Simulation summary

Crystal & Symmetry & System & Theory & Remark & Heat of formation [eV per atom] \\
\hline
NbS2H & - & free-standing 2D crystal & rev-vdW-DF2 & - & -0.94 \\
BeMgCa2Sb2H2 & No. 156 & (1,1) superlattice & PBEsol & - & -0.54 \\
In3AgLa & No. 107 & - & LDA & doubtful: it includes the strain energy of another functional's geometry & -0.40 \\
Ag2AuPt & No. 166 & (1,1) superlattice & r2SCAN & - & -0.07 \\
LaAuSbBi & No. 25 & - & MACE-MPA-0 (machine-learned potential) & - & -0.72 \\
CuAgSc2S4 & I-4 & 1 + 1 superlattice & rSCAN & doubtful: it includes the strain energy of another functional's geometry & -1.34 \\
SnPb3Te4 & No. 12 & - & HSE06 & - & -0.42 \\
LuYH2ClI3 & No. 156 & (2,2) superlattice & MACE-MPA-0+D3(BJ) (machine-learned potential) & - & -1.63 \\
GaAu3La4 & No. 25 & - & HSE06 & - & -0.77 \\
PbInTi4 & No. 12 & (2,2) superlattice & PET-OMat-S (machine-learned potential) & - & -0.09 \\
FeZr3Hf3Se2 & No. 189 & (1,1) superlattice & SCAN+rVV10 & - & -0.74 \\
NbTaN2 & No. 51 & (1,1) superlattice & PET-OMat-S (machine-learned potential) & - & -1.09 \\
SnInCu6 & No. 129 & (2,2) superlattice & PBEsol & - & 0.01 \\
Zr4Co3Ga & P4/mmm & - & SOGGA11 & - & -0.37 \\
GaAlPt2Co2Mn2 & No. 115 & (1,1) superlattice & PET-OMat-S (machine-learned potential) & - & -0.47 \\
Pd3Mo & No. 139 & - & PBEsol & - & -0.09 \\
Ni4Pt & No. 87 & - & LDA & doubtful: it includes the strain energy of another functional's geometry & -0.02 \\
Hg2Cd2SeTe3 & No. 156 & (2,2) superlattice & r2SCAN & - & -0.40 \\
Cu2Ir2RuAgNb2 & No. 47 & (2,2) superlattice & mBEEF & doubtful: it includes the strain energy of another functional's geometry & -0.06 \\
AgCuPd3Sb & No. 47 & (1,1) superlattice & PET-MAD-S 1.6 (machine-learned potential) & - & -0.24 \\
NiFeTa3 & No. 65 & (1,1) superlattice & PBEsol & - & -0.06 \\
Zn2NiCuGe & No. 10 & (1,1) superlattice & MACE-MPA-0 (machine-learned potential) & - & -0.11 \\
BiLaLi2Se4 & No. 10 & - & HSE06 & - & -1.35 \\
IrAgBa2S4 & No. 12 & (1,1) superlattice & r2SCAN+rVV10 & - & -1.25 \\